DFT results

Task: estimate the PET-OMAD-S (machine-learned potential) result for CsCl-type GaRu.
Answer: bulk modulus 206 GPa

Q: What does DFT (PBEsol) give for CsCl-type HfRu?
A: The bulk modulus is 214 GPa.